Calculated properties

1. gaseous PH2(NCO)⁺, doublet, cation of: (isocyanato)phosphine: ωB97X-D3(BJ) charge on the P atom from Hirshfeld population analysis (HPA) 0.60 e, net charge on each H atom from Hirshfeld population analysis 0.10 e, Hirshfeld charge on the isocyanato ligand 0.20 e, Hirshfeld spin density on P 0.66, Hirshfeld Nα − Nβ for each H atom 0.05, Hirshfeld spin population on the isocyanato ligand 0.24
2. monoclinic Ga2O3, Pt-on-Ga substitution (PtGa), in its lowest form at each charge: r2SCAN (remark: not checked against measurements) V_rel (q = -1, EF = VBM) 9.6 Å3, relaxation volume in charge state -1 with the Fermi level at the conduction band minimum 2.3 Å3, formation energy shift per percent of tensile biaxial (001) strain, q = -1, at EF = EV -170 meV/%, formation energy change per unit tensile strain under [100] uniaxial stress, q = -1, EF at the valence band maximum 6 meV/%
3. H-terminated Si(001)-(2×1) except at the reaction site, reaction SiH3Cl(g) → SiH2Cl* + H* (dissociative adsorption; SiH2Cl goes to the Ge atom and H to the Si atom) at the two atoms of one dimer (bare Si and bare Ge), 2.36 nm² cell: HSE06-D3(BJ)//r2SCAN+rVV10 (remark: not checked against measurements) binding energy before reaction (negative if bound) -0.57 eV, reaction energy ΔE, separated reactants → product -2.29 eV
4. the gas-phase insertion TiCpCl3 + SiCl2 → Ti(SiCl3)CpCl2: ωB97M-V//ωB97X-D3(BJ) (remark: this method missed its lab check on transition metals' reaction enthalpies) ΔH of reaction at 298 K -118.0 kJ/mol, Gibbs free energy of reaction at 100 °C and 1 bar -43.6 kJ/mol, Gibbs free energy of reaction at 200 °C and 1 bar -22.5 kJ/mol, Gibbs free energy of reaction at 300 °C and 1 bar -1.5 kJ/mol, Gibbs free energy of reaction at 400 °C and 1 bar 19.6 kJ/mol
5. PPd5Tl (space group P4/mmm), r2SCAN structure: LAK ballistic-limit conductance per cross-sectional area, current crossing the (001) plane 0.276 ×10¹⁵ S/m², ballistic-limit conductance per cross-sectional area, current crossing the (100) plane 0.197 ×10¹⁵ S/m², ballistic-limit conductance per cross-sectional area, current crossing the (110) plane 0.213 ×10¹⁵ S/m², ballistic-limit conductance per cross-sectional area, current crossing the (101) plane 0.218 ×10¹⁵ S/m², ballistic-limit conductance per cross-sectional area, current crossing the (111) plane 0.220 ×10¹⁵ S/m²
6. the gas-phase dissociation SiMe(NCO)⁺ → SiMe⁺ + NCO: ωB97M-V//ωB97X-D3(BJ) (remark: not checked against measurements) dissociation energy at 0 K 3.36 eV
7. In-Zn-O in the amorphous phase (In:Zn at. ratio 1:3), In atom (bonded to 5 O at 2.09 to 2.23 Å), defect-free, quenched sample 2: r2SCAN (remark: such values missed their lab check, which had only other elements; a learned potential made the glass) ¹¹⁵In nuclear quadrupole coupling constant (C_Q) 262 MHz, electric-field-gradient (EFG) asymmetry η 0.24
8. adsorbed SiH3N(C(CH3)(NCH(CH3)2))(CH(CH3)2) species on NiSi2(111) terminated at its Si layer: RPBE//rev-vdW-DF2 (remark: the same calculation in rev-vdW-DF2 missed its lab check) chemisorption or physisorption energy (negative if bound) 0.73 eV, formation energy with CH4(g), NH3(g), SiH4(g) and H2(g) as reference species 9.04 eV